Crystal & Space group & System & Method & Result \\
\hline
Fe3CoGa & R-3m & (01-18) surface & r²SCAN+rVV10 & surface energy 2.50 J/m2 \\
(011)-oriented Sc$_6$CoRu$_5$ surface & Immm & - & r2SCAN meta-GGA & surface energy 1.81 J/m2 \\
(21$\bar{3}$0)-oriented wurtzite zinc(II) oxide surface & P6$_3$mc & - & r²SCAN+rVV10 & surface energy 1.36 J/m2 \\
Mg$_5$SeS$_4$ & R$\bar{3}$m & - & r²SCAN, averaged at 300 K, over all directions & mean hole mass 1.12 mₑ \\
Th$_2$Ir$_4$Ga$_3$ & Cmce & - & r2SCAN meta-GGA & volume 18.1 Å³/atom \\
monoclinic double perovskite Sr$_2$SmNbO$_6$ & - & - & HSE06 hybrid DFT & density 5.92 g/cm³; energy above competing phases 5 meV/atom \\
(130)-oriented Mo$_2$Be$_3$B$_2$ surface & Cmmm & - & r2SCAN meta-GGA & work function 4.88 eV \\
Sb$_2$TeSe$_5$ & Cmcm & - & r²SCAN+rVV10 & volume 31.7 Å³/atom \\
Y2V2O7 & Fd-3m & - & r²SCAN+U & magnetic moment 0.18 μB/atom \\
(100)-oriented Tb$_3$Se$_4$ surface & I$\bar{4}$3d & - & r²SCAN+rVV10 & surface energy 0.78 J/m2 \\
InGa$_{17}$O$_{18}$(AsO$_4$)$_6$ & P1 & - & r²SCANh & formation energy -1.84 eV/atom \\
BaCa$_2$I$_6$ & P$\bar{3}$1m & - & TASK & computed band gap 5.61 eV \\